| Crystal | Theory | Remark | Result |
|---|---|---|---|
| Fm-3m Ca(111) on P212121 BaSiO3(001) | r2SCAN+rVV10 | this method failed a lab check: work of separation | work of separation 0.656 J/m² |
| ZnO–MgₓZn₁₋ₓO (x = 0.125) heterointerface, pseudomorphic on GaN(101̄0) | HSE06 + spin-orbit coupling | this method failed a lab check: barrier for holes | hole barrier from the first layer into the second 0.101 eV |
| IrO₂(100) [P4₂/mnm] on top of ZnWO₄(010) [P2/c] | r2SCAN+rVV10 with HSE06 band edges | this method failed a lab check: a barrier's change between two metals on one substrate | electron barrier 1.67 eV; hole barrier 2.68 eV |
| CaMg₂Bi₂(0001) [P3̄m1]/InP(111)B [F4̄3m] heterojunction, lattice match 2 | r2SCAN+rVV10 with HSE06 band edges | - | valence offset (film less substrate) 0.685 eV; conduction offset (film less substrate) -0.127 eV |
| VN(100) [Fm3̄m] on top of BP(100) [F4̄3m] | r2SCAN+rVV10 with HSE06 band edges | this method failed a lab check: a barrier's change between two metals on one substrate | electron barrier 1.25 eV; hole barrier 0.702 eV |
| Ga₂O₃(0001) [R3̄c]/BaMg₂Sb₂(0001) [P3̄m1] heterojunction | r2SCAN+rVV10 with HSE06 band edges | - | valence offset (film less substrate) -3.55 eV; conduction offset (film less substrate) -0.0860 eV |
| C2/c Y2MoO6(100) on P63mc ZnO(11-20) | r2SCAN+rVV10 with HSE06 band edges | - | valence offset (film less substrate) -0.0903 eV; conduction offset (film less substrate) 0.719 eV |
| HfGe₂(010) [Cmcm]/MgTi₂O₅(001) [Cmcm] junction | r2SCAN+rVV10 | - | shortest distance across 2.02 Å; interface dipole -0.418 eV |
| Fm-3m TbN(100) on C2/c BiVO4(010) | r2SCAN+rVV10 with HSE06 band edges | 4f levels left out | valence offset (film less substrate) 2.45 eV; conduction offset (film less substrate) 0.0388 eV |
| Ba₂PbO₄(001) [I4/mmm]/PbZrO₃(001) [Pbam] junction | r2SCAN+rVV10 | - | work of separation 2.60 J/m²; shortest distance across 2.09 Å; interface dipole -1.80 eV |
| monolayer PbBi₂Te₄ stacked on monolayer PtS₂ | r2SCAN+rVV10 | - | binding energy 13.9 meV/Å²; spacing 3.51 Å; interface dipole -0.103 eV |
| LaS(100) [Fm3̄m]/Ba₃TiS₅(001) [I4/mcm] junction | r2SCAN+rVV10 | this method failed a lab check: work of separation | work of separation 0.606 J/m² |